Simulation summary

- monoclinic HfTiV6 (P21/m, monoclinic), 2/2 superlattice: r2SCAN+D3(BJ) volume 14.6 Å³ per atom
- tetragonal RhIn2 (P4/mmm, tetragonal): vdW-DF3-opt2 density of states within about 0.4 eV of the Fermi level 0.506 states/eV per atom
- hexagonal BaAg2 (P6/mmm, hexagonal): MS2 (remark: doubtful: it includes the strain energy of another functional's geometry) energy of formation -0.21 eV per atom
- In2Ga2AsPSb2 (P2), 2 + 2 superlattice: PBEsol reflectance at 589 nm 38.86 %, extinction coefficient at 589 nm 1.169, refractive index at 193 nm 0.815
- Cu3Ru3Ir2 (P-6m2), 1 + 1 superlattice: PBEsol density of states within about 0.4 eV of the Fermi level 1.197 states/eV per atom
- hexagonal AgIn2 (P63/mmc, hexagonal): HSE12s density of states within about 0.4 eV of the Fermi level 0.293 states/eV per atom
- HfBiTe, sheet, two layers, parallel, Te over Te: SG4 density of states within about 0.2 eV of the Fermi level 0.451 states/eV per atom
- VFe2Pt2 (C2/m): PBEsol+DMFT largest lasting moment of a d shell in the paramagnet 1.677 μB, largest instantaneous moment of a d shell 2.351 μB, mass enhancement of the quasiparticles 2.867
- orthorhombic NiPtGe4 (P21212, orthorhombic), 2/2 superlattice: r2SCAN energy of formation -0.20 eV per atom
- Hf2HgN (P63/mmc): HSE12+SOC computed band gap 0.00 eV
- orthorhombic ZrTiNi2Pd2 (Cmmm, orthorhombic), 1/1 superlattice: r2SCAN energy of formation -0.46 eV per atom
- hexagonal TiAlB4 (P6/mmm, hexagonal), 1/1 superlattice: HSE12s density of states within about 0.4 eV of the Fermi level 0.200 states/eV per atom
- cubic VRu2Zn (Fm-3m, cubic): MS2 density of states within about 0.4 eV of the Fermi level 0.788 states/eV per atom
- monoclinic MoWPt4Pd4 (P2/m, monoclinic), 1/1 superlattice: EAM (force field) bulk modulus 217 GPa
- orthorhombic Cr2FeAl (Immm, orthorhombic): PBEsol density of states within about 0.4 eV of the Fermi level 0.771 states/eV per atom
- cubic Sr2Rh (Fm-3m, cubic): PBEsol density of states within about 0.4 eV of the Fermi level 0.711 states/eV per atom
- orthorhombic CaPb2Te3 (Immm, orthorhombic): r2SCAN energy of formation -0.97 eV per atom
- tetragonal NiPtZn6 (P4/nmm, tetragonal), 2/2 superlattice: PBEsol reflectance at 589 nm 56.83 %, refractive index at 589 nm 3.675, extinction coefficient at 589 nm 3.492, refractive index at 193 nm 1.070, extinction coefficient at 193 nm 1.963
- tetragonal Fe4Co2SiGe (P-4m2, tetragonal), 1/1 superlattice: PBEsol refractive index at 589 nm 3.148, refractive index at 193 nm 1.912
- orthorhombic MgHgCd2Se4 (P2221, orthorhombic), 2/2 superlattice: HSE06 density 5.590 g/cm³, mean distance to the nearest neighbour 2.621 Å, lattice constant a 6.092 Å, lattice constant b 12.21 Å, lattice constant c 6.117 Å, mean distance from Mg to its 4 nearest neighbours 2.580 Å
- tetragonal Mn2Fe4SiGe (P4/mmm, tetragonal), 1/1 superlattice: PBEsol volume 11.3 Å³ per atom
- FrKAg2Te2 (P-3m1): r2SCAN lattice constant a 4.821 Å, lattice constant c 10.54 Å, density 5.740 g/cm³, mean distance to the nearest neighbour 3.132 Å, mean distance from Ag to its 3 nearest neighbours 2.784 Å
- triclinic Ag2SnAsSe4 (P1, triclinic): r2SCAN+rVV10 density of states within about 0.4 eV of the Fermi level 0.375 states/eV per atom
- orthorhombic Ta2NiIrP2 (Pmn21, orthorhombic), 2/2 superlattice: MACE-MPA-0 (machine-learned potential) volume 13.7 Å³ per atom
- rhombohedral Hf2Au2InGa (R3m, rhombohedral), 1/1 superlattice: PBEsol hole mass (harmonic mean over directions) 0.726 m_e, shear modulus (Hill average) 56.87 GPa, Young's modulus (Hill average) 149.2 GPa, Poisson's ratio (Hill average) 0.312, longitudinal speed of sound in a polycrystal 4.077 km/s, transverse speed of sound in a polycrystal 2.132 km/s
- trigonal Na2TiAlTe4 (P-3m1, trigonal), 1/1 superlattice: MACE-MPA-0 (machine-learned potential) bulk modulus 29 GPa
- orthorhombic Mg2Zn2S2SeTe (Pmm2, orthorhombic), 1/1 superlattice: PET-OMat-S (machine-learned potential) shear modulus (Hill average) 20.64 GPa, Young's modulus (Hill average) 54.53 GPa, highest zone-centre vibration of the computed cell 353.2 cm⁻¹, Poisson's ratio (Hill average) 0.321, longitudinal speed of sound in a polycrystal 4.566 km/s, transverse speed of sound in a polycrystal 2.345 km/s
- trigonal LaZrCo2Ge2 (P-3m1, trigonal): r2SCAN energy of formation -0.63 eV per atom
- Zr3Ta3Ir2 (R32): HSE06 computed band gap 0.00 eV
- tetragonal Hf2TaNbCr8 (P-4m2, tetragonal), 1/1 superlattice: TM (remark: doubtful: it includes the strain energy of another functional's geometry) energy of formation -0.07 eV per atom
- trigonal Zn2CrWN4 (P3m1, trigonal), 1/1 superlattice: r2SCAN density 8.752 g/cm³, mean distance to the nearest neighbour 1.970 Å, lattice constant a 2.862 Å, lattice constant c 11.30 Å, mean distance from W to its 6 nearest neighbours 2.099 Å, mean distance from Cr to its 6 nearest neighbours 2.023 Å
- wolframite-type MnMoO4 (P2/c): r2SCAN0 (remark: not the ground state) largest spin moment on one atom 4.547 μB